Calculated properties

Ga₂SrAs₂O₇ (space group R32, #155) was studied in DFT-r2SCAN, where its high-frequency relative permittivity equals 3.07, its ε_ionic equals 6.31, its n equals 1.75, its optical birefringence equals 0.105, its normal-incidence reflectivity from ε∞ equals 0.075 and its electronic polarizability equals 19.0 Å³ per formula unit.
SnSb₂Se₅ (space group P1, #1) was studied in r²SCAN and r²SCAN+rVV10, where its high-frequency relative permittivity equals 6.94, its ε_ionic equals 3.84, its n equals 2.63, its optical birefringence equals 0.552, its normal-incidence reflectivity from ε∞ equals 0.202 and its electronic polarizability equals 42.2 Å³ per formula unit.
In₃AsSe₃ (space group Cm, #8) was studied in DFT-HSE06, where its high-frequency relative permittivity equals 7.46, its n equals 2.73, its optical birefringence equals 0.076, its normal-incidence reflectivity from ε∞ equals 0.215 and its electronic polarizability equals 33.3 Å³ per formula unit.
zirconium(IV) sulfide (ZrS₂) (space group P6₃mc, #186) was studied in r²SCAN and r²SCAN+rVV10, where its high-frequency relative permittivity equals 7.87, its ε_ionic equals 22.1, its n equals 2.80, its optical birefringence equals 0.892, its normal-incidence reflectivity from ε∞ equals 0.225 and its electronic polarizability equals 11.5 Å³ per formula unit. In experiments on ZrS2 (CdI2 type, P-3m1), the electronic permittivity is 9.23 (in the basal plane, 298 K, infrared reflectance). In experiments on ZrS2 (P-3m1), the refractive index is 1.74 (along c).
Within DFT-HSE06, Sn₂TlBr₅ (space group I4/mcm, #140) is found to have a high-frequency relative permittivity of 5.48, a n of 2.34, an optical birefringence of 0.203, a normal-incidence reflectivity from ε∞ of 0.161 and an electronic polarizability of 35.0 Å³ per formula unit.
potassium hexanitroruthenate(II) (K₄Ru(NO₂)₆) (space group R3̄, #148) was studied in DFT-HSE06, where its high-frequency relative permittivity equals 2.48, its n equals 1.58, its optical birefringence equals 0.032, its normal-incidence reflectivity from ε∞ equals 0.050 and its electronic polarizability equals 27.9 Å³ per formula unit.
Within DFT-r2SCAN, AgMg2InS4 (space group Cm) is found to have a high-frequency relative permittivity of 4.96, an ε_ionic of 3.27, a n of 2.23, an optical birefringence of 0.019, a normal-incidence reflectivity from ε∞ of 0.145 and an electronic polarizability of 25.6 Å³ per formula unit.
Within r²SCAN and r²SCAN+rVV10, Bi₃SbSe₃ (space group P2₁/m, #11) (remark: has imaginary modes) is found to have a high-frequency relative permittivity of 39.0, a n of 6.24, an optical birefringence of 1.275, a normal-incidence reflectivity from ε∞ of 0.524, an electronic polarizability of 49.5 Å³ per formula unit and a highest longitudinal-optic (LO) polar mode frequency of 176 1/cm.